1. amorphous In-Ga oxide (In:Ga = 3:1), O atom (bonded to 3 In and 1 Ga; 2.70 Å from the defect) at an O vacancy holding one H (charge -1; as H on metal; the missing O was bonded to 3 In and 1 Ga; nearest metals Ga at 1.7 Å, In at 1.9 Å, In at 2.4 Å, In at 2.5 Å and In at 3.6 Å): LAK on r2SCAN geometries (remark: such values missed their lab check; a learned potential made the glass; it may ionize in a larger cell; metals trap two of the electrons, and in HSE06 such forms are almost never as stable as charge +1) ¹⁷O C_Q -2.42 MHz
2. amorphous In-Zn-O with In:Zn = 2:1, O atom (bonded to 3 In and 1 Zn at 2.11 to 2.47 Å), quenched structure 8, no defects: LAK on r2SCAN geometries (remark: such values missed their lab check; a learned potential made the glass) ¹⁷O C_Q 2.40 MHz